| compound | space group | case | theory | remark | result |
|---|---|---|---|---|---|
| Ti<sub>3</sub>Au<sub>5</sub> | P4/mmm | +0.75% shear strain between [001] and [100] | GGA-PBEsol | doubtful: the run may have ended in a false, metastable or unconverged electronic or spin state | density of states within about 0.2 eV of the Fermi energy 0.926 states/eV per atom; maximum site-projected spin moment 0.000 μB |
| Y<sub>6</sub>UO<sub>12</sub> | R-3 | - | r²SCAN | - | E<sub>form</sub> -3.91 eV atom⁻¹ |
| Ca<sub>8</sub>Cu | Fm-3m | - | GGA-PBEsol | - | E<sub>form</sub> 0.01 eV atom⁻¹ |
| FeGe2C6P6 | P-3 | on the lattice of FePb2C6P6 | r2SCAN0 | - | calculated bandgap energy 2.11 eV |